Compound  Case  Method  Remark  O 1s binding energy shift in the initial-state approximation, relative to the O mean in the pristine film [eV]  O 1s BE shift (initial state only, same atom, defective minus pristine) [eV]
amorphous In-Ga oxide (In:Ga = 1:2)  O atom (bonded to 3 Ga; 2.85 Å from the defect) at an O vacancy holding one H (charge -1; as H on metal; the missing O was bonded to 2 In and 1 Ga; nearest metals In at 1.9 Å, In at 1.9 Å, Ga at 1.9 Å, In at 3.3 Å and Ga at 3.5 Å)  r²SCAN  not checked against measurements; a learned potential made the glass; metals trap two of the electrons, and in HSE06 such forms are almost never as stable as charge +1; without the cell's charged background, about 0.2 eV higher per unit of positive charge; with the core hole its sign may differ  -0.04  0.12
amorphous In-Zn mixed oxide with a molar In-to-Zn ratio of 1:1  O atom (bonded to 3 In; 3.50 Å from the defect) at interstitial H (charge -1; as a hydroxyl; nearest metals Zn at 2.5 Å, Zn at 2.7 Å, In at 2.8 Å, In at 2.8 Å and In at 3.0 Å)  r²SCAN  not checked against measurements; a learned potential made the glass; it may ionize in a larger cell; metals trap two of the electrons, and in HSE06 such forms are almost never as stable as charge +1; without the cell's charged background, about 0.2 eV higher per unit of positive charge; with the core hole its sign may differ  -0.36  0.14
amorphous 2:3:1 indium-gallium-zinc oxide  O atom (of a hydroxyl; neighbours In at 2.20 Å (which has 6 O), In at 2.24 Å (5 O), In at 2.26 Å (5 O); H at 0.980 Å; 0.98 Å from the defect) at interstitial H (charge +1; as a hydroxyl; nearest metals Zn at 2.5 Å, Ga at 2.6 Å, In at 2.6 Å, In at 2.7 Å and In at 2.7 Å)  r²SCAN  not checked against measurements; a learned potential made the glass; without the cell's charged background, about 0.2 eV higher per unit of positive charge; with the core hole its sign may differ  0.83  1.55
amorphous In-Ga mixed oxide with a molar In-to-Ga ratio of 2:1  O atom (bonded to 2 In and 2 Ga; 3.07 Å from the defect) at an O vacancy (charge 0; the missing O was bonded to 4 In; nearest metals In at 1.8 Å, In at 2.1 Å, In at 2.3 Å, In at 2.7 Å and Ga at 3.7 Å)  r²SCAN  not checked against measurements; a learned potential made the glass; with the core hole its sign may differ  0.32  -0.03
amorphous In-Ga mixed oxide with a molar In-to-Ga ratio of 3:1  O atom (bonded to 3 In; 2.81 Å from the defect) at interstitial H (charge +1; as a hydroxyl; nearest metals Ga at 2.4 Å, In at 2.6 Å, In at 2.7 Å, In at 2.9 Å and In at 3.1 Å)  r²SCAN  not checked against measurements; a learned potential made the glass; without the cell's charged background, about 0.2 eV higher per unit of positive charge; with the core hole its sign may differ  -0.48  -0.02
amorphous 3:2:1 indium-gallium-zinc oxide  O atom (bonded to 1 Ga and 2 Zn; to 1 Ga and 3 Zn without the defect; 2.61 Å from the defect) at interstitial H (charge -1; as H on metal; nearest metals Zn at 1.6 Å, In at 1.9 Å, In at 2.8 Å, Ga at 3.1 Å and In at 3.4 Å)  r²SCAN  not checked against measurements; a learned potential made the glass; usually not the lowest form at this charge; includes a lasting rearrangement of the glass; without the cell's charged background, about 0.2 eV higher per unit of positive charge; with the core hole its sign may differ  -0.89  -0.57
amorphous In-Zn mixed oxide with a molar In-to-Zn ratio of 1:3  O atom (bonded to 4 Zn; 2.81 Å from the defect) at an O vacancy holding two H (charge +2; as one H on metal and a hydroxyl; the missing O was bonded to 4 Zn; nearest metals Zn at 1.9 Å, Zn at 1.9 Å, Zn at 2.1 Å, Zn at 3.2 Å and Zn at 3.4 Å)  r²SCAN  not checked against measurements; a learned potential made the glass; without the cell's charged background, about 0.2 eV higher per unit of positive charge; with the core hole its sign may differ  -0.04  0.15
amorphous 3:1:1 indium-gallium-zinc oxide  O atom (bonded to 3 In; 2.96 Å from the defect) at an O vacancy holding two H (charge +2; as one H on metal and a hydroxyl; the missing O was bonded to 1 In and 2 Ga; nearest metals Ga at 1.9 Å, Ga at 2.2 Å, In at 2.8 Å, In at 3.4 Å and In at 3.5 Å)  r²SCAN  not checked against measurements; a learned potential made the glass; without the cell's charged background, about 0.2 eV higher per unit of positive charge; with the core hole its sign may differ  -0.03  0.17
amorphous 4:1:1 indium-gallium-zinc oxide  O atom (bonded to 4 In; 2.75 Å from the defect) at an O vacancy holding two H (charge 0; as two H on metals; the missing O was bonded to 3 In and 1 Zn; nearest metals In at 2.2 Å, Zn at 2.2 Å, In at 2.3 Å, In at 2.5 Å and Ga at 3.2 Å)  r²SCAN  not checked against measurements; a learned potential made the glass; with the core hole its sign may differ  -0.07  0.10
amorphous In-Zn mixed oxide with a molar In-to-Zn ratio of 1:2  O atom (bonded to 3 In; 3.74 Å from the defect) at interstitial H (charge -1; as H on metal; nearest metals Zn at 1.9 Å, In at 1.9 Å, Zn at 1.9 Å, Zn at 3.2 Å and Zn at 3.2 Å)  r²SCAN  not checked against measurements; a learned potential made the glass; usually not the lowest form at this charge; includes a lasting rearrangement of the glass; without the cell's charged background, about 0.2 eV higher per unit of positive charge; with the core hole its sign may differ  -0.44  -0.18
amorphous 1:1:2 indium-gallium-zinc oxide  O atom (bonded to 1 In, 1 Ga and 1 Zn; 2.67 Å from the defect) at an O vacancy with one H 2.2 Å away (charge -1; as H on metal; the missing O was bonded to 2 Ga and 1 Zn; the metals nearest to the vacant site are Ga at 1.6 Å, Zn at 1.7 Å, Ga at 2.7 Å, Zn at 3.1 Å and Zn at 3.2 Å)  r²SCAN  not checked against measurements; a learned potential made the glass; metals trap two of the electrons, and in HSE06 such forms are almost never as stable as charge +1; includes a lasting rearrangement of the glass; without the cell's charged background, about 0.2 eV higher per unit of positive charge; with the core hole its sign may differ  -0.31  -0.04
amorphous In-Zn mixed oxide with a molar In-to-Zn ratio of 1:5  O atom (bonded to 4 Zn; 3.53 Å from the defect) at interstitial H (charge +1; as a hydroxyl; nearest metals In at 2.5 Å, Zn at 2.5 Å, Zn at 2.6 Å, Zn at 2.8 Å and Zn at 2.8 Å)  r²SCAN  not checked against measurements; a learned potential made the glass; includes a lasting rearrangement of the glass; without the cell's charged background, about 0.2 eV higher per unit of positive charge; with the core hole its sign may differ  0.26  0.89
amorphous Ga-Zn mixed oxide with a molar Ga-to-Zn ratio of 1:2  O atom (bonded to 2 Ga and 2 Zn; 2.49 Å from the defect) at an O vacancy holding one H (charge -1; as H on metal; the missing O was bonded to 1 Ga and 3 Zn; nearest metals Ga at 1.7 Å, Zn at 1.9 Å, Zn at 2.1 Å, Zn at 2.3 Å and Ga at 3.5 Å)  r²SCAN  not checked against measurements; a learned potential made the glass; metals trap two of the electrons, and in HSE06 such forms are almost never as stable as charge +1; without the cell's charged background, about 0.2 eV higher per unit of positive charge; with the core hole its sign may differ  0.39  -0.35
amorphous 10:1:1 indium-gallium-zinc oxide  O atom (bonded to 4 In; 3.07 Å from the defect) at an O vacancy holding one H (charge +1; as H on metal; the missing O was bonded to 3 In and 1 Ga; nearest metals Ga at 1.9 Å, In at 2.3 Å, In at 2.5 Å, In at 2.8 Å and In at 3.5 Å)  r²SCAN  not checked against measurements; a learned potential made the glass; without the cell's charged background, about 0.2 eV higher per unit of positive charge; with the core hole its sign may differ  0.01  0.20
amorphous In-Zn mixed oxide with a molar In-to-Zn ratio of 2:1  O atom (bonded to 3 In and 1 Zn; 3.44 Å from the defect) at interstitial H (charge -1; as a hydroxyl; nearest metals In at 2.5 Å, Zn at 2.5 Å, In at 2.6 Å, In at 2.7 Å and In at 3.0 Å)  r²SCAN  not checked against measurements; a learned potential made the glass; it may ionize in a larger cell; metals trap two of the electrons, and in HSE06 such forms are almost never as stable as charge +1; without the cell's charged background, about 0.2 eV higher per unit of positive charge; with the core hole its sign may differ  0.32  -0.17
amorphous Ga-Zn mixed oxide with a molar Ga-to-Zn ratio of 2:1  O atom (bonded to 3 Ga; 2.76 Å from the defect) at an O vacancy holding one H (charge -1; as H on metal; the missing O was bonded to 2 Ga and 1 Zn; nearest metals Ga at 1.4 Å, Zn at 1.8 Å, Ga at 2.2 Å, Ga at 3.1 Å and Ga at 3.2 Å)  r²SCAN  not checked against measurements; a learned potential made the glass; metals trap two of the electrons; without the cell's charged background, about 0.2 eV higher per unit of positive charge; with the core hole its sign may differ  0.54  0.03
amorphous Ga-Zn mixed oxide with a molar Ga-to-Zn ratio of 1:5  O atom (bonded to 2 Ga and 1 Zn; 2.73 Å from the defect) at interstitial H (charge -1; as a hydroxyl; nearest metals Zn at 2.4 Å, Zn at 2.4 Å, Zn at 2.5 Å, Ga at 2.6 Å and Zn at 2.8 Å)  r²SCAN  not checked against measurements; a learned potential made the glass; metals trap two of the electrons, and in HSE06 such forms are almost never as stable as charge +1; without the cell's charged background, about 0.2 eV higher per unit of positive charge; with the core hole its sign may differ  -0.18  0.00
amorphous In-Ga-Zn oxide (In:Ga:Zn = 1:3:6)  O atom (neighbours Zn at 1.90 Å (which has 4 O), Zn at 1.93 Å (3 O), Zn at 1.98 Å (2 O); 2.61 Å from the defect) at an O vacancy with one H 2.9 Å away (charge -1; as H on metal; the missing O was bonded to 1 Ga and 3 Zn; the metals nearest to the vacant site are Zn at 1.7 Å, Ga at 1.7 Å, Zn at 1.7 Å, Zn at 2.6 Å and Zn at 2.9 Å)  r²SCAN  not checked against measurements; a learned potential made the glass; metals trap two of the electrons, and in HSE06 such forms are almost never as stable as charge +1; without the cell's charged background, about 0.2 eV higher per unit of positive charge; with the core hole its sign may differ  -0.81  -0.65
amorphous In-Ga mixed oxide with a molar In-to-Ga ratio of 1:1  O atom (bonded to 3 Ga; 2.65 Å from the defect) at an O vacancy with one H 3.0 Å away (charge +1; as H on metal; the missing O was bonded to 2 In and 2 Ga; the metals nearest to the vacant site are In at 2.2 Å, Ga at 2.4 Å, Ga at 2.4 Å, In at 2.8 Å and Ga at 3.4 Å)  r²SCAN  not checked against measurements; a learned potential made the glass; without the cell's charged background, about 0.2 eV higher per unit of positive charge; with the core hole its sign may differ  0.10  -0.26
amorphous In-Zn mixed oxide with a molar In-to-Zn ratio of 5:1  O atom (bonded to 3 In and 1 Zn; 3.10 Å from the defect) at interstitial H (charge -1; as a hydroxyl; nearest metals Zn at 2.6 Å, In at 2.6 Å, In at 2.7 Å, In at 2.8 Å and In at 2.8 Å)  r²SCAN  not checked against measurements; a learned potential made the glass; it may ionize in a larger cell; metals trap two of the electrons, and in HSE06 such forms are almost never as stable as charge +1; includes a lasting rearrangement of the glass; without the cell's charged background, about 0.2 eV higher per unit of positive charge; with the core hole its sign may differ  0.30  -0.04
amorphous-phase InGaZnO4  O atom (bonded to 2 In and 1 Zn; 3.66 Å from the defect) at an O vacancy with one H 2.3 Å away (charge -1; as H on metal; the missing O was bonded to 3 In and 1 Ga; the metals nearest to the vacant site are In at 1.9 Å, In at 1.9 Å, Ga at 2.1 Å, In at 2.6 Å and Ga at 3.6 Å)  r²SCAN  not checked against measurements; a learned potential made the glass; it may ionize in a larger cell; metals trap two of the electrons, and in HSE06 such forms are almost never as stable as charge +1; without the cell's charged background, about 0.2 eV higher per unit of positive charge; with the core hole its sign may differ  -0.19  0.22
amorphous-phase Ga2O3  O atom (bonded to 3 Ga; 3.69 Å from the defect) at an O vacancy holding one H (charge -1; as H on metal; the missing O was bonded to 3 Ga; nearest metals Ga at 1.9 Å, Ga at 1.9 Å, Ga at 2.0 Å, Ga at 2.6 Å and Ga at 3.2 Å)  r²SCAN  not checked against measurements; a learned potential made the glass; metals trap two of the electrons; without the cell's charged background, about 0.2 eV higher per unit of positive charge; with the core hole its sign may differ  -0.13  -0.10
amorphous Ga-Zn oxide (Ga:Zn = 5:1)  O atom (bonded to 3 Ga; 3.92 Å from the defect) at an O vacancy (charge +2; the missing O was bonded to 3 Ga; nearest metals Ga at 1.6 Å, Ga at 2.2 Å, Ga at 2.6 Å, Ga at 3.3 Å and Ga at 3.4 Å)  r²SCAN  not checked against measurements; a learned potential made the glass; includes a lasting rearrangement of the glass; without the cell's charged background, about 0.2 eV higher per unit of positive charge; with the core hole its sign may differ  -0.14  -0.42
amorphous In-Ga-Zn oxide (In:Ga:Zn = 1:4:1)  O atom (bonded to 1 Ga and 3 Zn; 3.73 Å from the defect) at an O vacancy holding two H (charge +2; as one H on metal and a hydroxyl; the missing O was bonded to 2 Ga and 1 Zn; nearest metals Ga at 1.8 Å, Ga at 1.9 Å, Zn at 2.6 Å, Ga at 2.9 Å and Ga at 3.7 Å)  r²SCAN  not checked against measurements; a learned potential made the glass; without the cell's charged background, about 0.2 eV higher per unit of positive charge; with the core hole its sign may differ  -0.02  0.13